Calculations on the step in which adsorbed MoO2Br2 and adsorbed Si react to give adsorbed MoO2Br and adsorbed SiBr on Mo(110) with rev-vdW-DF2 (remark: this method puts whole depositions too far uphill) yield a surface reaction energy ΔE, each adsorbate in its own cell of 0.83 eV.
With r²SCAN+rVV10, we obtain for the reaction Hf(NMe2)4 → Hf(NMe2)3* + NMe2* (with further changes of bonds; Hf(NMe2)4 = tetrakis(dimethylamido)hafnium) on monoclinic HfO2(-111) hydroxylated to 2.3 OH/nm² at terminal sites and 2.3 OH/nm² at bridging sites (1.31 nm² cell) (remark: not checked against measurements; other bonds change too) a reaction energy from the separated reactants to the adsorbed products, with the surface annealed of -4.46 eV.
With optB88-vdW//rev-vdW-DF2, we obtain for the elementary step CH3OH* → CH3* + OH* on Rh(111) at an Cl precoverage of 6.0 nm⁻² (1.01 nm² cell) (remark: not checked against measurements) a surface reaction energy ΔE, each adsorbate in its own cell of 0.29 eV.
Calculations on CCHCHCC* dissociation into CCHCHC* and C* on Ru(10-11) with rev-vdW-DF2 (remark: not checked against measurements) yield a surface reaction energy ΔE, each adsorbate in its own cell of -1.15 eV.
Calculations on the reaction Ru(tmm)(CO)3 → Ru(tmm)(CO)2* + CO (Ru(tmm)(CO)3 = tricarbonyl(trimethylenemethane)ruthenium) at a full inhibitor layer of acetic acid (bound by AcOH + OH* → C2H3O2* + H2O; 4.5 per nm²), less one molecule per cell, on hydroxylated m-ZrO2(-111) slab carrying 4.5 bridging OH per nm² (1.33 nm² cell) with r²SCAN+rVV10 (remark: not checked against measurements) yield an energy change of reaction from isolated reactants to adsorbed products of 0.93 eV and a ΔE_rxn (separated reactants → separated products) of 1.27 eV.
Calculations on the reaction Ru(chd)(CO)2* + H2 → Ru(chd)(CO)(H2)* + CO on methylated amorphous SiO2 (a model of SiOCH), with 2.8 Si-CH3 and 1.4 OH per nm², carrying the product of Ru(chd)(CO)3 → Ru(chd)(CO)2* + CO (1.45 nm² cell) with optB88-vdW//r²SCAN+rVV10 (remark: not checked against measurements; one patch of a glass that a learned potential made; the slab may have a lower form) yield an energy change of reaction from isolated reactants to adsorbed products of 1.29 eV, a ΔE_rxn (separated reactants → separated products) of 1.50 eV and a byproduct desorption energy, E_des of 0.21 eV.
Calculations on SiH3SiH2(ads) → SiH3(ads) + SiH2(ads) on Mo3Si(110) with Si termination with optB88-vdW//rev-vdW-DF2 (remark: not checked against measurements; an adsorbate has partly split) yield a surface reaction energy ΔE, each adsorbate in its own cell of -0.19 eV.
Calculations on the reaction Mo(CO)6 → Mo(CO)5* + CO on F/NH-terminated amorphous Si3N4 (4.3 F nm⁻², 4.3 NH nm⁻²) (1.16 nm² cell) with rev-vdW-DF2//r²SCAN+rVV10 (remark: not checked against measurements; its edge-sharing tetrahedra may be unusually reactive; one patch of a glass that a learned potential made; the slab has a lower form) yield an energy change of reaction from isolated reactants to adsorbed products of 0.25 eV, a ΔE_rxn (separated reactants → separated products) of 0.48 eV and a byproduct desorption energy, E_des of 0.23 eV.
With RPBE//rev-vdW-DF2, we obtain for the reaction SiClOC(CH3)(CHC(CH3)(O))* → SiOC(CH3)(CHC(CH3)(O))* + Cl* on Si-terminated MnP-type RhSi(011) (axes b < a < c) (remark: not checked against measurements) a surface reaction energy ΔE, each adsorbate in its own cell of 0.32 eV.
Calculations on the reaction MoOCl4 → MoOCl3* + Cl* (dissociative adsorption) on bare Ir(111) (1.02 nm² cell) with rev-vdW-DF2//r²SCAN+rVV10 (remark: not checked against measurements) yield an energy of the product relative to the separated reactants of -3.07 eV.
With optB88-vdW//r²SCAN+rVV10, we obtain for the reaction HfCp(NMe2)3 → C11H22HfN3* + H* (by C-H scission; HfCp(NMe2)3 = (cyclopentadienyl)tris(dimethylamido)hafnium) at a full inhibitor layer of acetic acid (bound by AcOH → C2H3O2* + ½ H2; 7.4 per nm²), less one molecule per cell, on bare W(110) slab (1.48 nm² cell) (remark: not checked against measurements; a product has no bond to the surface, and might desorb) an energy change of reaction from isolated reactants to adsorbed products of 0.47 eV.
With HSE06-D3(BJ)//r²SCAN+rVV10, we obtain for the etch step (*Si)2(*SiI)SiI + I2(g) → (*Si)2SiI2 + *SiI2 (I2 breaking the Si-Si dimer bond) on silicon (100)-(2×1) with a single iodine on each dimer atom (1.18 nm² cell) (remark: not checked against measurements; a ligand bridges two atoms, which the equation doesn't show; includes the strain of a crowded layer; other bonds change too) an E(product) − E(separated reactants) of 1.71 eV.
Calculations on Ir(CH3CH(CH2)CH3)F5* + H* → IrF5* + CH3CH(CH3)CH3* on the Al/Ir-terminated IrAl(110) surface with RPBE//rev-vdW-DF2 (remark: this method puts whole depositions too far uphill; a bond is so stretched that an adsorbate may be little more than its pieces) yield a surface reaction energy ΔE, each adsorbate in its own cell of -0.73 eV.
With RPBE//rev-vdW-DF2, we obtain for CF3C(O)CC(O)CF2O* → CF3C(O)CC(O)CFO* + F* on Cu(111) (remark: not checked against measurements) a surface reaction energy ΔE, each adsorbate in its own cell of -0.57 eV.
With rev-vdW-DF2//r²SCAN+rVV10, we obtain for the reaction O-H* + O-AlCl2* → (O)2AlCl* + HCl (later ligand exchange; following O-H* + AlCl3 → O-AlCl2* + HCl; the grafted Al is bonded to one O and one OH of the surface) on amorphous InGaZnO4 with a surface OH concentration of 6.9 per nm² (1.16 nm² cell) (remark: not checked against measurements; may be largely strain; one patch of a glass that a learned potential made; other bonds change too) a reaction energy ΔE_r to the isolated products of 1.63 eV.
With RPBE//rev-vdW-DF2, we obtain for the reaction of adsorbed ZnCl with adsorbed H to form adsorbed Zn and adsorbed HCl on Ni(111) (remark: this method puts whole depositions too far uphill) a surface reaction energy ΔE, each adsorbate in its own cell of 1.67 eV.
Calculations on the H-loss step SiH2Cl* → SiHCl* + H* on the ScSi(010) slab (Sc/Si-terminated, bulk cell edges c < a < b) with rev-vdW-DF2 (remark: not checked against measurements) yield a surface reaction energy ΔE, each adsorbate in its own cell of 0.10 eV.
With rev-vdW-DF2 on r²SCAN+rVV10 geometries, we obtain for the reaction Si-N + HF → Si-F + H-N of one molecule with one Si-N bond in H-containing amorphous SiOCN (11 at.% H, simulated as Si40O40N18C10H14) (at one 1.72 Å bond picked as typical, with the attacked Si bonded to 2 O and 2 N, and the leaving N to 3 Si at angles of 122° and 127° to the bond) (remark: the same calculation in r2SCAN+rVV10 missed its lab check on reaction energies; the glass is a bond-switching model; the attacked bond doesn't fully break) a ΔE_r with respect to the isolated gas molecule and the empty glass host (exothermic if < 0) of 0.38 eV.
Calculations on the reaction Si-C + H2 → Si-H + H-C of one molecule with one Si-C bond in a-SiCN:H (39 at.% H, Si36N22C28H54) (lowest found in a search over such bonds) with r²SCAN on r²SCAN+rVV10 geometries (remark: the same calculation in r2SCAN+rVV10 missed its lab check on reaction energies; the glass is a bond-switching model) yield a ΔE_r with respect to the isolated gas molecule and the empty glass host (exothermic if < 0) of -1.06 eV.
Calculations on the reaction F* + SiMe3(NMe2) → NMe2* + SiMe3F (SiMe3(NMe2) = (dimethylamino)trimethylsilane) on TiN(111):F (one F in each N site of the next layer to grow) (0.93 nm² cell) with r²SCAN+rVV10 (remark: not checked against measurements) yield a ΔE_rxn (separated reactants → separated products) of 0.67 eV.
With optB88-vdW//rev-vdW-DF2, we obtain for the reaction Me-amd* → CH3CNCH3* + CH3N* on Al-terminated θ-CuAl2(001) (Me-amd: N,N'-dimethylacetamidinate) (remark: not checked against measurements) a surface reaction energy ΔE, each adsorbate in its own cell of -0.68 eV.
Calculations on the reaction SiClI* → SiCl* + I* on Si-terminated PtSi(011) (axes b < a < c) with rev-vdW-DF2 (remark: not checked against measurements) yield a surface reaction energy ΔE, each adsorbate in its own cell of -0.49 eV.